r2SCAN predicts that Sn3Ir2Y3 (Cmcm) has a reflectance (λ = 450 nm) of 46 %, a reflectance (λ = 550 nm) of 42 %, a reflectance (λ = 633 nm) of 43 % and a reflectance (λ = 650 nm) of 44 %.
r2SCAN predicts that Zn2AgCu5 (Amm2) has a reflectance (λ = 450 nm) of 63 %, a reflectance (λ = 550 nm) of 79 %, a reflectance (λ = 633 nm) of 87 % and a reflectance (λ = 650 nm) of 88 %.
r2SCAN gives Rh8SbTe2 (Immm) a reflectance (λ = 450 nm) of 60 %, a reflectance (λ = 550 nm) of 65 %, a reflectance (λ = 633 nm) of 65 % and a reflectance (λ = 650 nm) of 65 %.
r2SCAN gives AlMn2 (I4/mmm) a reflectance (λ = 450 nm) of 46 %, a reflectance (λ = 550 nm) of 49 %, a reflectance (λ = 633 nm) of 52 % and a reflectance (λ = 650 nm) of 53 %.
r2SCAN gives GaZn6Ir2 (C2/m) a reflectance (λ = 450 nm) of 49 %, a reflectance (λ = 550 nm) of 50 %, a reflectance (λ = 633 nm) of 50 % and a reflectance (λ = 650 nm) of 50 %.
r2SCAN predicts that Al3PdIrNiZr3 (P-6) has a reflectance (λ = 450 nm) of 50 %, a reflectance (λ = 550 nm) of 59 %, a reflectance (λ = 633 nm) of 55 % and a reflectance (λ = 650 nm) of 55 %.
r2SCAN predicts that ScZnGa2 (P4/mmm) has a reflectance (λ = 450 nm) of 68 %, a reflectance (λ = 550 nm) of 66 %, a reflectance (λ = 633 nm) of 63 % and a reflectance (λ = 650 nm) of 63 %.
r2SCAN+rVV10 gives La6Si2BiTe3 (C2/m) a reflectance (λ = 450 nm) of 35 %, a reflectance (λ = 550 nm) of 34 %, a reflectance (λ = 633 nm) of 31 % and a reflectance (λ = 650 nm) of 32 %.
r2SCAN predicts that Sn2Ag9Sr (R-3m) has a reflectance (λ = 450 nm) of 57 %, a reflectance (λ = 550 nm) of 74 %, a reflectance (λ = 633 nm) of 77 % and a reflectance (λ = 650 nm) of 77 %.
r2SCAN gives AuPd2Sr (R-3m) a reflectance (λ = 450 nm) of 52 %, a reflectance (λ = 550 nm) of 56 %, a reflectance (λ = 633 nm) of 58 % and a reflectance (λ = 650 nm) of 58 %.
r2SCAN gives Cu2ScY2 (P4/mbm) a reflectance (λ = 450 nm) of 34 %, a reflectance (λ = 550 nm) of 55 %, a reflectance (λ = 633 nm) of 63 % and a reflectance (λ = 650 nm) of 64 %.
r2SCAN predicts that Ga2Cu3Ba (C2/m) has a reflectance (λ = 450 nm) of 50 %, a reflectance (λ = 550 nm) of 56 %, a reflectance (λ = 633 nm) of 61 % and a reflectance (λ = 650 nm) of 62 %.